Simulation summary

## KLiO (Cmce)
DFT (LDA) results
formation energy: -1.71 eV/atom

## BaAs2Bi (C2/m)
PET-OMat-S (machine-learned potential) results
formation energy: -0.48 eV/atom

## V2Pt3 (I4/mmm)
DFT-PBEsol results
formation energy: -0.57 eV/atom

## Ba2ZnF6 (P-3m1)
PET-MAD-S 1.6 (machine-learned potential) results
formation energy: -3.71 eV/atom

## As2TlO4F (C2/m)
DFT (LDA) results
remark: doubtful: it includes the strain energy of another functional's geometry
formation energy: -1.30 eV/atom

## Ba2LiO3 (Immm)
DFT-HSE06 results
formation energy: -1.92 eV/atom

## VNiGa (I4mm)
DFT-r2SCAN results
formation energy: -0.28 eV/atom

## Sr2AuP (Fm-3m)
AM05 results
remark: doubtful: it includes the strain energy of another functional's geometry
formation energy: -0.85 eV/atom

## Ba2RuAlO6 (Fm-3m)
DFT-HSE06 results
remark: not the ground state
formation energy: -2.33 eV/atom

## K2Na2ZrS3Se (Cm)
DFT-PBEsol results
formation energy: -1.29 eV/atom

## V3P (Pm-3n)
optB88-vdW results
formation energy: -0.61 eV/atom

## LaRhGa (Amm2)
r2SCAN+SOC results
formation energy: -0.82 eV/atom

## MgAg2GeSe4 (I-42m)
DFT (LDA) results
remark: doubtful: it includes the strain energy of another functional's geometry
formation energy: -0.37 eV/atom

## Ta2NbMn3Co3Ga3 (Imm2)
DFT-PBEsol results
formation energy: -0.30 eV/atom

## Cu2CdTiS2Se2 (Fmm2)
DFT-r2SCAN results
formation energy: -0.79 eV/atom

## Ga2Se3 (Cm)
optB88-vdW results
remark: doubtful: it includes the strain energy of another functional's geometry
formation energy: -0.55 eV/atom
lab value: Ga2Se3 (phase not stated): formation enthalpy = -405.85 kJ/mol, or -0.84127 eV/atom (298 K)